DFT results

When Im-3m Li(100) on Fm-3m Rh2P(100) is calculated with r²SCAN+rVV10, the interface separation energy is 2.57 J/m^2, the closest atomic contact across the interface is 2.39 Å and the Φ(Li) − Φ(Rh2P) is -1.64 eV.
When CF on WTe2 is calculated with r²SCAN+rVV10, the binding energy between the layers is 14.8 meV/Å², the d_int is 3.28 Å and the interface dipole (ID) is 0.0559 eV.
We ran r²SCAN+rVV10 with HSE06 band edges on Ba2ZrS4(001) [I4/mmm] covered by InGa3N4(010) [Cm] [wurtzite (11-20)] and found that its barrier height for holes going from InGa3N4 to Ba2ZrS4 is -0.0123 eV and its barrier height for electrons going from Ba2ZrS4 to InGa3N4 is 0.813 eV.
When the junction between GaAs and In0.1875Al0.0625Ga0.75As0.625P0.375, pseudomorphic on GaAs(001) is calculated with HSE06 with spin–orbit coupling, the barrier height for electrons going from GaAs to In0.1875Al0.0625Ga0.75As0.625P0.375 is 0.0763 eV, the barrier height for holes going from GaAs to In0.1875Al0.0625Ga0.75As0.625P0.375 is 0.179 eV, the calculated band gap of GaAs is 1.30 eV and the calculated band gap of In0.1875Al0.0625Ga0.75As0.625P0.375 is 1.56 eV.